First-principles data

We ran r²SCAN on HSE06 geometries on a silicon–carbon divacancy in 4H-SiC (4H polytype, charge +1, spin 3/2, on the hexagonal site of C and the hexagonal site of Si, about C3v symmetry, nucleus: C with 4 Si at 1.88 to 1.89 Å, 2.91 Å from the atom with the most spin, mean of 3 alike) (remark: a state with opposed spins is lower; not HSE06's ground state; in a test radical the isotropic part was over 25% off the all-electron value) and found that its ¹³C isotropic hyperfine parameter a_iso is 6.38 MHz and its dipolar part of the ¹³C hyperfine interaction, (A∥ − A_iso)/2 is 1.70 MHz.